- K<sub>2</sub>AgAs (Cmcm): revPBE bulk modulus B 19 GPa
- Au<sub>5</sub>Cd<sub>8</sub> (I-43m), neutral point defect Au<sub>i</sub>, 26-atom cell, Cd-rich: PBE (remark: doubtful) E<sub>f</sub> 0.49 eV
- GeSi<sub>5</sub> (P2/m): r2SCAN theoretical largest E<sub>g</sub> near the Fermi energy 0.775 eV, theoretical HOMO-LUMO energy gap ΔE<sub>HL</sub> 0.775 eV
- Hf2ZrS6 (R-3), sheet, 2 layers: PBE+D3(BJ) avg. NN distance r<sub>NN</sub> 2.545 angstrom, thickness between the outermost atoms 8.696 angstrom, average interlayer distance d 5.777 angstrom
- WTaSe4 (P-6m2): rev-vdW-DF2 a 3.376 angstrom, lattice constant c 12.97 angstrom
- (001) FeTi<sub>2</sub>S<sub>2</sub>Se<sub>2</sub> surface (C2/m), 15.7 Å film: PBE (remark: doubtful: it includes the strain energy of another functional's geometry) surface energy γ 1.15 J/m²
- HfTaCN (P1), neutral point defect V<sub>Ta</sub> (site 2 of 3), 24-atom cell, from the pure elements: PBEsol E<sub>f</sub> 5.23 eV
- diamond cubic Si (Fd-3m), (001) surface, 12.2 Å film, hydrogen-capped: HSE06 theoretical direct gap E<sub>g</sub>,dir 1.756 eV [measured: bulk Si (Fd-3m): smallest direct gap 3.4 eV (298 K, at Γ)]
- (11-20) InGaSb<sub>2</sub> surface (P3m1), 4.5 Å film: PBEsol valence band maximum below the vacuum level 5.07 eV
- (100) ZrTiO<sub>4</sub> surface (I-4m2), 7.8 Å film: r2SCAN valence band maximum below the vacuum level 7.11 eV
- RuCoSi2 (P21): PBE magnetic moment 0.23 μB/atom
- (010) HfZrO<sub>4</sub> surface (Pc), 15.7 Å film: HSE06@PBE valence band maximum below the vacuum level 8.49 eV
- ZrTaSi<sub>4</sub> (F222): PBE density of states N(E) averaged over approximately E<sub>F</sub> ± 0.2 eV 0.217 states/eV per atom
- WVS4 (P-6m2, hexagonal), Br(S) defect (next to 3 V), 25% Br: LDA (remark: doubtful) density of states N(E) averaged over approximately E<sub>F</sub> ± 0.4 eV 0.128 states/eV per atom
- LaYNb<sub>2</sub>O<sub>8</sub> (C2), neutral point defect La<sub>Nb</sub> (site 2 of 2), 24-atom cell, from the pure elements: PBEsol E<sub>f</sub> 4.25 eV
- LiBeAs (P4/nmm): HSE06 theoretical direct gap E<sub>g</sub>,dir 1.968 eV
- TiGe2 (Immm), (010) surface, 8.8 Å film: PBEsol avg. NN distance r<sub>NN</sub> 2.705 angstrom, distance between the top and bottom atomic planes of the slab 7.189 angstrom, shortest interatomic distance d<sub>min</sub> 2.636 angstrom
- Mn2HgS3 (Imm2), (100) surface, 8.1 Å film: PBE maximum site-projected spin moment 4.214 μ_B
- (0001) β-Ge<sub>3</sub>N<sub>4</sub> surface (P6<sub>3</sub>/m), 6.2 Å film: PBEsol theoretical band gap 1.22 eV
- MgCd<sub>4</sub>Se<sub>5</sub> (I-4m2): PBEsol lowest optical phonon frequency at Γ (imaginary shown as negative) 31.29 cm-1
- GeSiO<sub>4</sub> (Cmmm), point defect N<sub>O</sub> (next to 1 Ge and 2 Si), 1 in 16: SevenNet-l3i5 (machine-learned potential) ΔE<sub>sub</sub> 4.94 eV
- In7Bi (P-6m2), neutral In vacancy (site 1 of 3), 24-atom cell, In-rich: PET-OMAD-S (machine-learned potential) E<sub>f</sub> 0.33 eV
- SnSi<sub>2</sub>Ge<sub>3</sub> (P1), point defect Al<sub>Si</sub> (site 4 of 4), 1 in 12: rev-vdW-DF2 theoretical HOMO-LUMO energy gap ΔE<sub>HL</sub> 0.000 eV
- orthorhombic GeS (Pnma), nanosheet, 2 layers: PBE harmonic mean of the directional hole effective masses 1.328 m_0
- (001) Li<sub>2</sub>TiF<sub>6</sub> surface (P4<sub>2</sub>/mnm), 13.6 Å film: r²SCAN+D3(BJ)-ATM valence band maximum below the vacuum level 8.80 eV
- FeB-type LaSi, neutral point defect V<sub>La</sub>, 32-atom cell, Si-rich: BLYP (remark: doubtful: it includes the strain energy of another functional's geometry) E<sub>f</sub> 0.70 eV
- (001) tetragonal scheelite BiVO<sub>4</sub> surface, 5.8 Å film: LDA electron affinity 5.02 eV
- (001) MgSiO<sub>3</sub> surface (C2/m), 11.1 Å film: PBE+D3(BJ) (remark: doubtful: it includes the strain energy of another functional's geometry) surface energy γ 1.95 J/m²
- (100) CaBGeP surface (P4/nmm), 10.0 Å film: MACE-MPA-0 (machine-learned potential) surface energy γ 0.58 J/m²
- (110) Ni<sub>3</sub>Sn<sub>4</sub> surface (C2/m), 7.8 Å film: PBEsol work function φ 4.52 eV
- (11-20) Nb<sub>2</sub>CN surface (P3m1), 9.9 Å film: PBE work function φ 3.83 eV
- Hf4ZrC5 (C2/m), (100) surface, 18.9 Å film: r2SCAN work function φ 3.82 eV